DFT results

Formula  System  Method  Remark  Electric quadrupole coupling constant C_Q of the O-17 nucleus [MHz]
low-density amorphous InGaZnO4 (4.75 g/cm³)  O atom (bonded to 2 In, 1 Ga and 1 Zn; 3.32 Å from the defect) at interstitial H (charge -1; as a hydroxyl; nearest metals Zn at 2.6 Å, In at 2.7 Å, Ga at 2.7 Å, Zn at 2.8 Å and Ga at 2.9 Å)  HSE06 on r2SCAN geometries  such values missed their lab check; a learned potential made the glass; metals trap two of the electrons, and in HSE06 such forms are almost never as stable as charge +1; includes a lasting rearrangement of the glass  -2.28